First-principles data

According to r2SCAN+rVV10, the reaction H2S(g) → SH* + H* (dissociative adsorption; SH goes to the Ga atom and H to the As atom) at two top atoms that face each other across a trough (bare Ga and bare As) on clean GaAs(110) (1.35 nm² cell) has a zero-point vibrational contribution to the activation energy out of the adsorbed precursor state of -0.09 eV, a change in the transition-state energy on including ZPE, versus separated reactants of -0.02 eV, a ZPE(adsorbed state before reaction) − ZPE(separated reactants) of 0.07 eV and a zero-point vibrational contribution to the energy of reaction, with the separated reactants as the zero of energy and the product as the final state of 0.04 eV.
According to r2SCAN+rVV10, the reaction O-H* + Cu(hfac)(vtms) → O-Cu(vtms)* + Hhfac (first ligand exchange; vtms = vinyltrimethylsilane) on hydroxylated m-HfO$_2$($\bar{1}$11) with 2.3 terminal and 2.3 bridging OH groups per nm² (1.31 nm² cell) (remark: other bonds change too) has a zero-point vibrational contribution to the activation energy out of the adsorbed precursor state of -0.06 eV.
At the r2SCAN+rVV10 level, the etch step (*Ge)2(*GeH)Ge(OH) + HF(g) + HF(g) → (*Ge)2GeF(OH) + *GeH2 + HF(g) (HF breaking the Ge-Ge dimer bond, with a second HF as the proton's relay) on Ge(100)-(2×1) surface with one OH and one H per dimer (all OH on the same side of the dimer row) (at the Ge that starts bonded to O at 1.80, Ge at 2.44, Ge at 2.45 and Ge at 2.51 Å, whose 2.51 Å bond breaks, 1.28 nm² cell) (remark: the relay never takes the proton) shows a barrier ZPE correction (referenced to the adsorbed initial state) of -0.08 eV and a transition-state ZPVE relative to that of the separated reactants of 0.10 eV.
At the r2SCAN+rVV10 level, the reaction NH2* → NH* + H* (ligand's decomposition on a metal; following NH3 → NH2* + H) on bare Rh(111) surface (0.99 nm² cell) (remark: r2SCAN+rVV10's magnetism here may be an artefact) shows a ZPE correction to E$_a$ of -0.18 eV and a zero-point energy correction to the reaction energy of -0.17 eV.
According to r2SCAN+rVV10, the ligand transfer F* + Sn(acac)2 → acac* + SnF(acac), which hands acac to a top Al atom (originally bonded to 5 F) on a-AlF$_3$ (1.39 nm² cell) (remark: one site of one small amorphous model; the saddle may be that of another motion) has a ZPE correction to E$_a$ (from the adsorbed state) of -0.02 eV and a difference in zero-point vibrational energy between the transition state and the separated reactants of -0.02 eV.
According to r2SCAN+rVV10, the etch step CF4(g) → CF2 (on 1 O) + 2 F (each on 1 Al), with the surface's O-Al formed, and O-Al parted (CF4 breaking its C-F bond) on clean α-Al$_2$O$_3$(0001) (1.37 nm² cell) has a ZPE correction to E$_a$ (from the adsorbed state) of -0.03 eV, a difference in zero-point vibrational energy between the transition state and the separated reactants of 0.00 eV, a ZPE correction to E$_{ads}$ before reaction of 0.03 eV and a difference in zero-point vibrational energy between the product and the separated reactants of 0.00 eV.
According to r2SCAN+rVV10, the reaction In-O-H* + InMe3 → In-O-InMe2* + CH4 (next cycle's ligand exchange; following O-H* + InMe3 → O-InMe2* + CH4 and then O-InMe2* + H2O → O-InMe(OH)* + CH4 and then O-InMe(OH)* + H2O → O-In(OH)2* + CH4; the grafted In is bonded to one O and one OH of the surface) on α-cristobalite SiO$_2$(101) with a single-silanol density of 4.9 nm⁻² (1.63 nm² cell) (remark: the reference surface relaxed to a lower form; the starting fragment isn't quite the equation's) has a ZPVE correction to ΔE‡ referenced to the adsorbed reactants of -0.09 eV, a vibrational zero-point contribution to the saddle-point energy relative to the reactants at infinite separation of -0.04 eV and a change in zero-point energy upon adsorption, before any reaction of 0.05 eV.
At the r2SCAN+rVV10 level, the reaction N-H* + AlMe3 → N-AlMe2* + CH4 (first ligand exchange) on TiN(111) capped by a complete NH layer occupying the next N layer's sites (0.93 nm² cell) shows a zero-point vibrational contribution to the activation energy out of the adsorbed precursor state of -0.08 eV, a change in the transition-state energy on including ZPE, versus separated reactants of 0.00 eV, a ZPE(adsorbed state before reaction) − ZPE(separated reactants) of 0.08 eV and a zero-point energy correction to the reaction energy from the separated reactants to the separated products of 0.06 eV.
At the r2SCAN+rVV10 level, the etch step (*Si)2SiCl2 + H(g) → (*Si)SiHCl2 + *Si• (H• breaking the Si-Si back bond; once the site has reacted with 1 Cl2) on Si(111) capped by a monolayer of Cl, one on each topmost Si (1.15 nm² cell) (remark: an adsorbed atom starts beneath the surface; includes the strain of a crowded layer) shows a ZPE correction to E$_a$ (from the adsorbed state) of 0.02 eV, a difference in zero-point vibrational energy between the transition state and the separated reactants of 0.04 eV and a ZPE correction to E$_{ads}$ before reaction of 0.03 eV.
According to r2SCAN+rVV10, the ligand transfer F* + Hhfac → hfac* + HF, which hands hfac to a top Sn atom (originally bonded to 5 O and 1 F) on rutile SnO$_2$(110) fluorinated to a coverage of 9.3 F atoms/nm² (1.29 nm² cell) (remark: sensitive to the slab's thickness) has a ZPE correction to E$_a$ (from the adsorbed state) of -0.07 eV, a difference in zero-point vibrational energy between the transition state and the separated reactants of -0.05 eV and a ZPE correction to E$_{ads}$ before reaction of 0.01 eV.
At the r2SCAN+rVV10 level, the etch step *Al + *OH + HCl(g) + H2O(g) → *Al-Cl + H2O(g) + H2O(g) (HCl turning OH into H2O, with H2O as the proton's relay) on AlN(0001), with OH on three in four of the top Al atoms and H2O on the rest (1.00 nm² cell) (remark: other bonds change too; the polar slab has an unscreened field; the saddle covers only a later part of the step; the surface is metastable, as it has a lower form) shows a zero-point correction to the activation barrier (from the start of the path) of 0.00 eV and a transition-state ZPVE relative to that of the separated reactants of 0.24 eV.
At the r2SCAN+rVV10 level, the etch step (*GeH)(*Si)2Si(OH) + H2O(g) → (*Si)2Si(OH)2 + *GeH2 (H2O breaking the Si-Ge dimer bond) on mixed OH/H termination of Si$_{0.5}$Ge$_{0.5}$(100), with OH on the dimer Si and H on the dimer Ge, on alternate sides of the row (at a site where one Si atom starts bonded to O at 1.66, Si at 2.35, Si at 2.37, Ge at 2.47 Å, 1.22 nm² cell) (remark: one random arrangement of the alloy) shows a ZPE correction to E$_a$ (from the adsorbed state) of -0.02 eV, a difference in zero-point vibrational energy between the transition state and the separated reactants of 0.07 eV, a ZPE correction to E$_{ads}$ before reaction of 0.08 eV and a difference in zero-point vibrational energy between the product and the separated reactants of 0.00 eV.
According to r2SCAN+rVV10, the etch step *ZnF2 + *O + HF(g) + H2O(g) → *ZnF2-F + *O-H + H2O(g), where F is shared with Zn and Zn (HF splitting its H-F bond over ZnF2 and O, with H2O as the proton's relay) on fluorinated wurtzite ZnO(0001), with 5.6 bridging F per nm² (1.08 nm² cell) (remark: the polar slab has an unscreened field) has a ZPE correction to E$_a$ (from the adsorbed state) of -0.10 eV, a difference in zero-point vibrational energy between the transition state and the separated reactants of 0.10 eV and a zero-point correction to the co-adsorption energy of both molecules before reaction of 0.20 eV.
At the r2SCAN+rVV10 level, the etch step *Ga + *NH + HF(g) + NH3(g) → *Ga-F + *NH-H + NH3(g) (HF splitting its H-F bond over Ga and NH, with NH3 as the proton's relay) on GaN(10-10), with one NH2 on each top Ga and one H on each top N (0.99 nm² cell) (remark: other bonds change too; the saddle covers only a later part of the step) shows a zero-point correction to the activation barrier (from an intermediate) of 0.01 eV and a transition-state ZPVE relative to that of the separated reactants of 0.07 eV.
At the r2SCAN+rVV10 level, the etch step *SH + *SH → *S + H2S(g) (H2S forming from SH and a neighbouring SH; once the site has reacted with 2 HF) on clean zb ZnS(110) slab (1.22 nm² cell) (remark: the initial surface may have a lower form; the saddle covers only a later part of the step; the saddle may be that of another motion) shows a zero-point energy correction to the activation barrier, measured from the initial state of the path of -0.03 eV.
At the r2SCAN+rVV10 level, the reaction O-H* + O-La(iPrCp)2* → (O)2La(iPrCp)* + iPrCpH (later ligand exchange; following O-H* + La(iPrCp)3 → O-La(iPrCp)2* + iPrCpH; the grafted La is bonded to one O and two OH of the surface) on hydroxylated hexagonal La2O3(0001), with 10.0 OH per nm² (1.20 nm² cell) shows a ZPE correction to E$_a$ of -0.07 eV and a ZPE(separated products) − ZPE(initial state) of 0.02 eV.